DFT results

Within WC, the (11-20) surface of MgScS2 (R-3m) (7.2 Å film) is found to have a calculated band gap of 0.00 eV. Within DFT (PBEsol), a $\mathrm{Pb_{Si}}$ center (4-fold site) in Ca$_{2}$MgPt$_{4}$Si$_{3}$ (P$\bar{4}$m2, tetragonal) (1 of 12 replaced) is found to have an average DOS within approximately ±0.4 eV of the Fermi level of 0.491 states/eV per atom. Within HSE06+D3(BJ), Al2TeSeS3 (Cm) is found to have a formation enthalpy of -0.68 eV per atom. Si substituting for Al (next to 8 Ir) in Ir4PtAl5 (P4/mmm) (1 in 20) was studied in r2SCAN+SOC (remark: doubtful: it includes the strain energy of another functional's geometry), where its substitution energy equals 1.26 eV. Within DFT (PBEsol), a $\mathrm{Al_{As}}^{×}$ center (next to 1 Al and 3 Ga) in Ga$_{5}$Al$_{2}$As$_{3}$Sb$_{4}$ (Imm2, orthorhombic) (28 atoms/cell) is found to have a calculated E$_{LUMO}$ − E$_{HOMO}$ of 0.000 eV. Within DFT (PBEsol), LaPtRhGe$_{2}$(100) (P4/nmm, tetragonal) (4.3 Å thick film) is found to have an E$_{surf}$ of 1.37 J/m^2. A $\mathrm{V_{Pb}}^{×}$ center (next to 2 S and 4 Se) in Pb$_{7}$S$_{3}$Se$_{4}$ (C2/m, monoclinic) (28 atoms/cell) was studied in hybrid DFT (HSE06), where its calculated largest gap near E$_{F}$ equals 0.997 eV and its calculated E$_{LUMO}$ − E$_{HOMO}$ equals 0.000 eV. LaPt$_{3}$Al$_{2}$ (Cmcm, orthorhombic) was studied in MACE-MPA-0 (machine-learned potential), where its formation enthalpy equals -1.09 eV per atom. Within DFT (r2SCAN), Ag$_{3}$Sn(100) (Imm2, orthorhombic) (9.4 Å thick film) is found to have a work function of 4.32 eV. Within DFT (r2SCAN), Ti$_{2}$MoAu (Fm$\bar{3}$m, cubic) is found to have a cell volume per atom of 16.0 Å³/atom. Within DFT (PBEsol), a $\mathrm{As_{O}}$ center (site 1 of 2) in Sr$_{2}$AlNbO$_{6}$ (I4/m, tetragonal) (1 of 24 replaced) is found to have a substitution energy of 9.07 eV. HfSn$_{3}$S$_{6}$Se$_{2}$ (P3m1, trigonal) was studied in r2SCAN+rVV10, where its calculated largest gap near E$_{F}$ equals 0.697 eV and its calculated E$_{LUMO}$ − E$_{HOMO}$ equals 0.697 eV. A $\mathrm{Ge_{In}}$ center (site 2 of 3) in In$_{3}$B$_{3}$P$_{5}$As (P3m1, trigonal) (1 of 9 replaced) was studied in DFT (r2SCAN), where its average DOS within approximately ±0.4 eV of the Fermi level equals 0.175 states/eV per atom. CuIn$_{2}$AsSe$_{2}$(100) (I$\bar{4}$m2, tetragonal) (4.2 Å thick film) was studied in AM05, where its IP equals 4.71 eV. Within DFT (PBEsol), arsenopyrite-type FeAsSe(010) (11.6 Å thick film) is found to have an E$_{surf}$ of 1.32 J/m^2. Rb$_{2}$Zn$_{2}$OS$_{2}$ (C2/m, monoclinic) was studied in hybrid DFT (HSE06), where its unit-cell parameter a equals 12.08 angstrom, its unit-cell parameter b equals 3.946 angstrom and its c-axis lattice parameter equals 7.696 angstrom.